First-principles data

r²SCAN-D4/SMD//B3LYP-D4 run on Si–Si hydrolysis of SiH(OH)2-SiH3 (silicon cluster model, aqueous, NH3-assisted), plus 3 explicit H2O, etchant conc. 1 M, proceeding associatively (remark: this method missed its lab check) finished: free energy of the product complex with respect to the isolated reactants at 25 °C = -108.4 kJ/mol
r²SCAN-D4/SMD//B3LYP-D4 run on Si(GeH3)3-GeH3 + NH4⁺/F⁻ (aqueous Si–Ge cleavage, SiGe cluster model), 3 additional explicit water molecules, 1 M preassociated etchant, associative pathway (remark: this method missed its lab check) finished: free energy of the product complex with respect to the isolated reactants at 25 °C = 20.2 kJ/mol
LC-ωPBE-D3(BJ)/SMD//B3LYP-D4 run on Si-Si bond cleavage in SiF3-SiH2OH (a cluster model of silicon) by F⁻ in aqueous solution, plus 3 explicit H2O, etchant conc. 1 M, proceeding associatively (remark: this method missed its lab check) finished: free energy of the product complex with respect to the isolated reactants at 25 °C = -137.8 kJ/mol
ωB97M-V/C-PCM//B3LYP-D4 run on aqueous Al(OH)2(H2O)-OAl(OH)2(H2O) + NH3 reaction (Al–O cleavage, Al2O3 cluster model), 3 additional explicit waters, etchant concentration 1 mol/L, via initial coordination of the entering group to the metal (remark: this method missed its lab check; includes the metal's uptake of water; the metal may hold too few waters; forms with a further bridge, which can be much lower, were left out) finished: free energy of the product complex with respect to the isolated reactants at 25 °C = -14.2 kJ/mol
PBE0-D3(BJ)/SMD//B3LYP-D4 run on the aqueous cleavage of the Si-Ge bond of Si(OH)3-Ge(GeH3)3 (a cluster model of SiGe) by HF2⁻, 3 further explicit waters, etchant at 1 mol/L, associative path (remark: this method missed its lab check) finished: free energy of the product complex with respect to the isolated reactants at 25 °C = -68.3 kJ/mol
ωB97M-V/SMD//B3LYP-D4 run on aq. H2O2 oxidation of Al(OH)2(H2O)-AsH2 (Al-As bond, AlAs cluster model), 3 extra explicit H2O, [etchant] = 1 M, multistep oxidation pathway (remark: this method missed its lab check; includes the metal's uptake of water; the metal may hold too few waters) finished: free energy of the product complex with respect to the isolated reactants at 25 °C = -396.7 kJ/mol
r²SCAN-D4/SMD//B3LYP-D4 run on cleavage of the Si–O bond by aqueous OH⁻ in the Si(OH)F2-OSiH3 cluster model of SiO2, plus 6 explicit H2O, etchant conc. 1 M, proceeding associatively (remark: this method missed its lab check) finished: free energy of the product complex with respect to the isolated reactants at 25 °C = -38.1 kJ/mol
r²SCAN-D4/SMD//B3LYP-D4 run on Zr–O bond-breaking reaction in the etching of ZrO2 by aqueous HF2⁻ with NH4⁺, modeled by the Zr(OH)3-OZr(OH)3 cluster, with 3 extra waters treated explicitly, 1 mol L⁻¹ preassembled etchant, metal first coordinates the incoming group (remark: this method missed its lab check; includes the metal's uptake of water; the metal may hold too few waters; forms with a further bridge, which can be much lower, were left out) finished: free energy of the product complex with respect to the isolated reactants at 25 °C = -125.9 kJ/mol
r²SCAN-D4/SMD//B3LYP-D4 run on the aqueous cleavage of the In-O bond of In(OH)2(H2O)-OIn(OH)2(H2O) (a cluster model of In2O3) by Cl⁻, 3 further explicit waters, etchant at 1 mol/L, a path on which the metal first binds the new group (remark: this method missed its lab check; a structure keeps a stray imaginary mode; includes the metal's uptake of water; the metal may hold too few waters; forms with a further bridge, which can be much lower, were left out) finished: free energy of the product complex with respect to the isolated reactants at 25 °C = -46.1 kJ/mol
ωB97M-V/SMD//B3LYP-D4 run on the aqueous cleavage of the Si-O bond of SiF3-OSi(OH)3 (a cluster model of SiO2) by HF2⁻, 2 further explicit waters, etchant at 1 mol/L, associative path (remark: this method missed its lab check) finished: free energy of the product complex with respect to the isolated reactants at 25 °C = -52.8 kJ/mol
ωB97M-V/C-PCM//B3LYP-D4 run on the aqueous cleavage of the Ga-O bond of Ga(OH)2(H2O)-OGa(OH)2(H2O) (a cluster model of Ga2O3) by two HF, 3 further explicit waters, etchant at 1 mol/L, its parts already together, a path on which the metal first binds the new group (remark: this method missed its lab check; includes the metal's uptake of water; the metal may hold too few waters; forms with a further bridge, which can be much lower, were left out) finished: free energy of the product complex with respect to the isolated reactants at 25 °C = -59.8 kJ/mol
LC-ωPBE-D3(BJ)/SMD//B3LYP-D4 run on the aqueous cleavage of the In-O bond of In(OH)2(H2O)-OSi(OH)3 (a cluster model of a silicate of In) by OH⁻, 3 further explicit waters, etchant at 1 mol/L, hydrolysis (remark: this method missed its lab check; includes the metal's uptake of water; the metal may hold too few waters; forms with a further bridge, which can be much lower, were left out) finished: free energy of the product complex with respect to the isolated reactants at 25 °C = -41.5 kJ/mol
ωB97M-V/C-PCM//B3LYP-D4 run on cleavage of the Ga–N bond by aqueous HF2⁻ in the GaCl2(H2O)-NHGa(OH)2(H2O) cluster model of GaN, 3 additional explicit waters, etchant concentration 1 mol/L, via initial coordination of the entering group to the metal (remark: this method missed its lab check; includes the metal's uptake of water; the metal may hold too few waters; forms with a further bridge, which can be much lower, were left out) finished: free energy of the product complex with respect to the isolated reactants at 25 °C = -50.9 kJ/mol
ωB97M-V/SMD//B3LYP-D4 run on aqueous cleavage of the Si-N bond of Si(OPO(OH)2)(OH)2-NHSiH3 (a cluster model of nitride in phosphoric acid) by two HF, 3 additional explicit water molecules, 1 M preassociated etchant, associative pathway (remark: this method missed its lab check) finished: free energy of the product complex with respect to the isolated reactants at 25 °C = -93.2 kJ/mol
r²SCAN-D4/SMD//B3LYP-D4 run on aqueous Si(OH)2F-OSi(OH)3 + HF reaction (Si–O cleavage, SiO2 cluster model), plus 4 explicit H2O, etchant conc. 1 M, proceeding associatively (remark: this method missed its lab check) finished: free energy of the product complex with respect to the isolated reactants at 25 °C = 1.5 kJ/mol
PBE0-D3(BJ)/SMD//B3LYP-D4 run on SiH2(GeH3)-GeH3 + NH4⁺/F⁻ (aqueous Si–Ge cleavage, SiGe cluster model), 3 additional explicit water molecules, 1 M preassociated etchant, associative pathway (remark: this method missed its lab check) finished: free energy of the product complex with respect to the isolated reactants at 25 °C = 6.4 kJ/mol
ωB97M-V/SMD//B3LYP-D4 run on the aqueous cleavage of the Si-N bond of Si(NH2)(OH)2-NHSiH3 (a cluster model of silicon nitride) by H2F3⁻, 3 further explicit waters, etchant at 1 mol/L, associative path (remark: this method missed its lab check) finished: free energy of the product complex with respect to the isolated reactants at 25 °C = -81.6 kJ/mol
r²SCAN-D4/SMD//B3LYP-D4 run on cleavage of the Si–Ge bond by aqueous HF2⁻ in the SiF3-Ge(SiH3)3 cluster model of SiGe, plus 3 explicit H2O, etchant conc. 1 M, proceeding associatively (remark: this method missed its lab check) finished: free energy of the product complex with respect to the isolated reactants at 25 °C = -128.6 kJ/mol
PBE0-D3(BJ)/SMD//B3LYP-D4 run on the aqueous cleavage of the Si-N bond of Si(OH)3-NHSi(NH2)3 (a cluster model of silicon nitride) by acid hydrolysis with H3O⁺, 3 further explicit waters, etchant at 1 mol/L, associative path (remark: this method missed its lab check) finished: free energy of the product complex with respect to the isolated reactants at 25 °C = -56.9 kJ/mol
LC-ωPBE-D3(BJ)/SMD//B3LYP-D4 run on cleavage by aqueous HCl of the Ge–N bond in a GeF3-NH2 cluster modeling the oxidized surface of germanium nitride, 3 additional explicit water molecules, 1 M preassociated etchant, associative pathway (remark: this method missed its lab check) finished: free energy of the product complex with respect to the isolated reactants at 25 °C = -84.4 kJ/mol
PBE0-D3(BJ)/SMD//B3LYP-D4 run on the aqueous cleavage of the Sn-N bond of SnF3-NHSn(OH)3 (a cluster model of the oxidised surface of a nitride of Sn) by HF2⁻, 3 further explicit waters, etchant at 1 mol/L, a path on which the metal first binds the new group (remark: this method missed its lab check; includes the metal's uptake of water; the metal may hold too few waters; forms with a further bridge, which can be much lower, were left out) finished: free energy of the product complex with respect to the isolated reactants at 25 °C = -226.8 kJ/mol
r²SCAN-D4/SMD//B3LYP-D4 run on aqueous Hf(OH)2F-OHf(OH)3 + H3PO4 reaction (Hf–O cleavage, HfO2 cluster model), 3 additional explicit waters, etchant concentration 1 mol/L, via initial coordination of the entering group to the metal (remark: this method missed its lab check; includes the metal's uptake of water; the metal may hold too few waters; forms with a further bridge, which can be much lower, were left out) finished: free energy of the product complex with respect to the isolated reactants at 25 °C = -124.6 kJ/mol
r²SCAN-D4/SMD//B3LYP-D4 run on the aqueous cleavage of the Si-Si bond of Si(OH)3-Si(OH)3 (a cluster model of silicon) by OH⁻, 3 further explicit waters, etchant at 1 mol/L, associative path (remark: this method missed its lab check) finished: free energy of the product complex with respect to the isolated reactants at 25 °C = -166.4 kJ/mol
r²SCAN-D4/SMD//B3LYP-D4 run on Sn–O bond-breaking reaction in the etching of SnO2 by aqueous HF2⁻ with NH4⁺, modeled by the Sn(OH)3-OSn(OH)3 cluster, with 3 extra waters treated explicitly, 1 mol L⁻¹ preassembled etchant, metal first coordinates the incoming group (remark: this method missed its lab check; includes the metal's uptake of water; the metal may hold too few waters; forms with a further bridge, which can be much lower, were left out) finished: free energy of the product complex with respect to the isolated reactants at 25 °C = -138.9 kJ/mol